When the reaction HfCp(NMe2)3 → C11H22HfN3* + H* (by C-H scission; HfCp(NMe2)3 = (cyclopentadienyl)tris(dimethylamido)hafnium) at a full inhibitor layer of ethanol (bound by EtOH → C2H5O* + ½ H2; 6.7 per nm²) on bare W(110) (1.48 nm² cell) is calculated with r²SCAN+rVV10 (remark: an unconfirmed saddle), the Bader atomic charge of the W atom taking part in the reaction, at the transition state is 0.15 e, the Bader atomic charge of the C atom taking part in the reaction, at the transition state is 0.52 e and the Bader atomic charge of the H atom taking part in the reaction, at the transition state is -0.31 e.